Simulation summary

At the r2SCAN+rVV10 level, a Ru adatom on Cu(110) (remark: the adatom is metastable, as it's lower once it enters or rearranges the surface) shows a distance to the nearest Cu atom (at its lowest site) of 2.44 Å, a height above the clean surface's outermost atom (at its lowest site) of 1.19 Å, a Bader charge (at its lowest site) of -0.04 e and a magnitude of its Hirshfeld spin moment (at its lowest site) of 2.22 μB.